Within r2SCAN, spinel Mg2GeO4 (under 7.5 GPa pressure) is found to have a hole mass (harmonic mean over directions) of 0.951 m_e.